Simulation summary

Calculations on the neutral V(N) defect in Nb2CN (R-3m, no. 166) (supercell of 28 atoms) with PBEsol yield a mean outward shift of the defect site's first shell of neighbours of 0.028 Å and a largest shift of a host atom of 0.067 Å.

With RPBE, we obtain for the (010) surface of LiB2C4 (Amm2) (11.8 Å film) a density of states within about 0.2 eV of the Fermi level of 0.431 states/eV per atom.

With SevenNet-l3i5 (machine-learned potential), we obtain for Co4Mo2NbHfSi4 (Pm, no. 6) a shear modulus (Hill average) of 76.17 GPa, a Young's modulus (Hill average) of 203.9 GPa, a highest zone-centre vibration of the computed cell of 417.3 cm⁻¹, an energy of mixing from NbMoCo2Si2 and HfMoCo2Si2 in the Pmn21 structure of -1.379 meV/atom, a Poisson's ratio (Hill average) of 0.339 and a longitudinal speed of sound in a polycrystal of 6.065 km/s.

With vdW-DF-cx, we obtain for Al2Cl3F3 (Fmmm) (remark: doubtful) a hole mass (harmonic mean over directions) of 0.921 m_e.

Calculations on Ag4CaCdN2I2 (I4/mmm) with PBE yield a formation energy of 0.06 eV per atom.

Calculations on the (11-20) surface plane of Si2CGe (P3m1, no. 156) (t_film = 3.4 Å) with PBEsol yield a density of states within about 0.2 eV of the Fermi level of 0.120 states/eV per atom.

Calculations on the (010) surface plane of thenardite (sodium sulphate) (Fddd, no. 70) (t_film = 4.8 Å) with WC yield an electron affinity of 1.14 eV.

Calculations on a sheet of Sn2Hf2Se3S5 (Cm, no. 8) (2-layer) with PET-OMAD-S+D3(BJ) (machine-learned potential) yield a cleavage energy of 0.59 J/m².

Calculations on the (010) surface plane of orthorhombic iron ditelluride (t_film = 15.4 Å) with PBEsol (remark: doubtful) yield a density of states within about 0.2 eV of the Fermi level of 0.659 states/eV per atom.

With PBE, we obtain for a sheet of WSeTe (remark: doubtful) an electron affinity of 3.99 eV.

Calculations on the (010) surface plane of SnGeSi4 (Imm2, no. 44) (4.0 Å thick hydrogen-passivated film) with HSE06@PBE yield a computed smallest direct gap of 2.287 eV.

Calculations on the (11-20) surface plane of PdCo (R-3m, no. 166) (t_film = 8.0 Å) with PBE yield a mean distance to the nearest neighbour of 2.511 Å, a distance between the film's outermost nuclei of 6.862 Å and a shortest distance between two atoms of 2.386 Å.

With PET-OMat-S (machine-learned potential), we obtain for the (0001) surface of Ru2Ir (P-3m1) (6.6 Å film) a surface energy of 2.75 J/m².

Calculations on the (110) surface of TiSnS4 (Imma) (7.6 Å film) with PBE yield an electron affinity of 5.58 eV.

With PBE+U, we obtain for Ta substituting for Ti in BaSrHfTiO6 (I-4) (1 in 4) (remark: doubtful: the moment doesn't fit the electron count, so bands are partly filled on this k-mesh) a computed widest gap near the Fermi level of 2.847 eV and a computed gap between filled and empty levels of 0.000 eV.

With PBE+D3(BJ), we obtain for the neutral O(i) defect in Ga3InS4 (P3m1, no. 156) (supercell of 32 atoms) a largest shift of a host atom of 0.473 Å.